DFT results

Pd4AgAu [Cmmm] | DFT-r2SCAN | reflectivity for light of wavelength 450 nm 56 % | reflectivity for light of wavelength 550 nm 63 % | reflectivity for light of wavelength 633 nm 66 % | reflectivity for light of wavelength 650 nm 67 %
Mg2Ir2Ga [Immm] | DFT-r2SCAN | reflectivity for light of wavelength 450 nm 49 % | reflectivity for light of wavelength 550 nm 55 % | reflectivity for light of wavelength 633 nm 59 % | reflectivity for light of wavelength 650 nm 59 %
intermetallic Zr₄Ni₃Pt [Pmm2] | DFT-r2SCAN | reflectivity for light of wavelength 450 nm 50 % | reflectivity for light of wavelength 550 nm 53 % | reflectivity for light of wavelength 633 nm 54 % | reflectivity for light of wavelength 650 nm 55 %
La2IrCu2 [C2/m] | DFT-r2SCAN | reflectivity for light of wavelength 450 nm 50 % | reflectivity for light of wavelength 550 nm 50 % | reflectivity for light of wavelength 633 nm 53 % | reflectivity for light of wavelength 650 nm 53 %
intermetallic MgNb₄Ir₅ [P4/mmm] | DFT-r2SCAN | reflectivity for light of wavelength 450 nm 59 % | reflectivity for light of wavelength 550 nm 58 % | reflectivity for light of wavelength 633 nm 53 % | reflectivity for light of wavelength 650 nm 52 %
ScMnPd2 [Fm-3m] | DFT-r2SCAN | reflectivity for light of wavelength 450 nm 34 % | reflectivity for light of wavelength 550 nm 34 % | reflectivity for light of wavelength 633 nm 37 % | reflectivity for light of wavelength 650 nm 43 %
intermetallic Zr₅TaRu₄ [P4/mmm] | DFT-r2SCAN | reflectivity for light of wavelength 450 nm 49 % | reflectivity for light of wavelength 550 nm 52 % | reflectivity for light of wavelength 633 nm 55 % | reflectivity for light of wavelength 650 nm 56 %
titanium monoboride [Cmcm] | DFT-r2SCAN | reflectivity for light of wavelength 450 nm 42 % | reflectivity for light of wavelength 550 nm 42 % | reflectivity for light of wavelength 633 nm 47 % | reflectivity for light of wavelength 650 nm 48 %
Sc3Ge2 [P4/mbm] | DFT-r2SCAN | reflectivity for light of wavelength 450 nm 44 % | reflectivity for light of wavelength 550 nm 49 % | reflectivity for light of wavelength 633 nm 48 % | reflectivity for light of wavelength 650 nm 48 %
TiWB (titanium tungsten boride) [Cmcm] | DFT-r2SCAN | reflectivity for light of wavelength 450 nm 51 % | reflectivity for light of wavelength 550 nm 51 % | reflectivity for light of wavelength 633 nm 54 % | reflectivity for light of wavelength 650 nm 54 %
Hf8 N2 O1 [C2/m] | DFT-r2SCAN | reflectivity for light of wavelength 450 nm 45 % | reflectivity for light of wavelength 550 nm 46 % | reflectivity for light of wavelength 633 nm 47 % | reflectivity for light of wavelength 650 nm 48 %
Ca3Pd2As4 [C2/m] | DFT-r2SCAN | reflectivity for light of wavelength 450 nm 41 % | reflectivity for light of wavelength 550 nm 43 % | reflectivity for light of wavelength 633 nm 41 % | reflectivity for light of wavelength 650 nm 40 %
Ca3Ga2Ge2 [Immm] | DFT-r2SCAN | reflectivity for light of wavelength 450 nm 47 % | reflectivity for light of wavelength 550 nm 44 % | reflectivity for light of wavelength 633 nm 41 % | reflectivity for light of wavelength 650 nm 40 %
Ca₃PtGe₃ (calcium platinum germanide) [C2/m] | DFT-r2SCAN | reflectivity for light of wavelength 450 nm 44 % | reflectivity for light of wavelength 550 nm 40 % | reflectivity for light of wavelength 633 nm 38 % | reflectivity for light of wavelength 650 nm 37 %
Ni4GaB [Immm] | DFT-r2SCAN | reflectivity for light of wavelength 450 nm 42 % | reflectivity for light of wavelength 550 nm 57 % | reflectivity for light of wavelength 633 nm 62 % | reflectivity for light of wavelength 650 nm 63 %
Ba2Zn3Al5 [P-4m2] | DFT-r2SCAN | reflectivity for light of wavelength 450 nm 56 % | reflectivity for light of wavelength 550 nm 58 % | reflectivity for light of wavelength 633 nm 59 % | reflectivity for light of wavelength 650 nm 59 %
NbRhGe (niobium rhodium germanide) [Pnma] | DFT-r2SCAN | reflectivity for light of wavelength 450 nm 52 % | reflectivity for light of wavelength 550 nm 55 % | reflectivity for light of wavelength 633 nm 58 % | reflectivity for light of wavelength 650 nm 58 %
WRuB (tungsten ruthenium boride) [C2/m] | DFT-r2SCAN | reflectivity for light of wavelength 450 nm 56 % | reflectivity for light of wavelength 550 nm 57 % | reflectivity for light of wavelength 633 nm 53 % | reflectivity for light of wavelength 650 nm 53 %
intermetallic HfNiPd [I4mm] | DFT-r2SCAN | reflectivity for light of wavelength 450 nm 38 % | reflectivity for light of wavelength 550 nm 37 % | reflectivity for light of wavelength 633 nm 42 % | reflectivity for light of wavelength 650 nm 44 %
Zr₆In₂C (zirconium indium carbide) [P4/mmm] | DFT-r2SCAN | reflectivity for light of wavelength 450 nm 54 % | reflectivity for light of wavelength 550 nm 51 % | reflectivity for light of wavelength 633 nm 52 % | reflectivity for light of wavelength 650 nm 51 %
intermetallic InGa₆Sn₂ [C2/m] | DFT-r2SCAN | reflectivity for light of wavelength 450 nm 80 % | reflectivity for light of wavelength 550 nm 79 % | reflectivity for light of wavelength 633 nm 78 % | reflectivity for light of wavelength 650 nm 78 %
Chevrel phase TmMo₆Se₈ | DFT-r2SCAN | reflectivity for light of wavelength 450 nm 43 % | reflectivity for light of wavelength 550 nm 45 % | reflectivity for light of wavelength 633 nm 45 % | reflectivity for light of wavelength 650 nm 44 %
Sc₃Hf₂N₄ (scandium hafnium nitride) [C2/m] | DFT-r2SCAN | reflectivity for light of wavelength 450 nm 42 % | reflectivity for light of wavelength 550 nm 50 % | reflectivity for light of wavelength 633 nm 49 % | reflectivity for light of wavelength 650 nm 48 %
La2 Pd2 Rh1 Sc1 Sn3 [Amm2] | DFT-r2SCAN | reflectivity for light of wavelength 450 nm 51 % | reflectivity for light of wavelength 550 nm 51 % | reflectivity for light of wavelength 633 nm 50 % | reflectivity for light of wavelength 650 nm 49 %
intermetallic Sc₄Ru₂PdCu [R3̄m] | DFT-r2SCAN | reflectivity for light of wavelength 450 nm 43 % | reflectivity for light of wavelength 550 nm 43 % | reflectivity for light of wavelength 633 nm 54 % | reflectivity for light of wavelength 650 nm 56 %
CeOs2B2 [Fddd] | DFT-r2SCAN | reflectivity for light of wavelength 450 nm 50 % | reflectivity for light of wavelength 550 nm 49 % | reflectivity for light of wavelength 633 nm 52 % | reflectivity for light of wavelength 650 nm 52 %
Hf2Pt9Sb [P4/mmm] | DFT-r2SCAN | reflectivity for light of wavelength 450 nm 58 % | reflectivity for light of wavelength 550 nm 56 % | reflectivity for light of wavelength 633 nm 56 % | reflectivity for light of wavelength 650 nm 56 %
Ag4F3 [Amm2] | DFT-r2SCAN | reflectivity for light of wavelength 450 nm 19 % | reflectivity for light of wavelength 550 nm 17 % | reflectivity for light of wavelength 633 nm 30 % | reflectivity for light of wavelength 650 nm 31 %
YSn₂Se₄ (yttrium tin selenide) [Cmcm] | r2SCAN+rVV10 | reflectivity for light of wavelength 450 nm 43 % | reflectivity for light of wavelength 550 nm 44 % | reflectivity for light of wavelength 633 nm 37 % | reflectivity for light of wavelength 650 nm 37 %
intermetallic TaNb₆Rh [Amm2] | DFT-r2SCAN | reflectivity for light of wavelength 450 nm 58 % | reflectivity for light of wavelength 550 nm 65 % | reflectivity for light of wavelength 633 nm 66 % | reflectivity for light of wavelength 650 nm 66 %
A-site-ordered perovskite YCu₃Mn₄O₁₂ [Im3̄] | r2SCAN+U | reflectivity for light of wavelength 450 nm 27 % | reflectivity for light of wavelength 550 nm 26 % | reflectivity for light of wavelength 633 nm 25 % | reflectivity for light of wavelength 650 nm 26 %
As1 Ir1 O4 [I4₁md] | DFT-r2SCAN | reflectivity for light of wavelength 450 nm 22 % | reflectivity for light of wavelength 550 nm 21 % | reflectivity for light of wavelength 633 nm 21 % | reflectivity for light of wavelength 650 nm 21 %